With HSE06 hybrid DFT, we obtain for Zn_Ga in Ga2PdRhLa [I-4m2, no. 119] (substituted fraction x = 1/10) a density of states within about 0.4 eV of the Fermi level of 0.463 states/eV per atom.
Calculations on P_Se (next to 2 Ca and 4 La) in La3CaSe4 [Cmmm, no. 65] (substituted fraction x = 1/16) with r2SCAN+D3(BJ) yield a density of states within about 0.4 eV of the Fermi level of 0.489 states/eV per atom.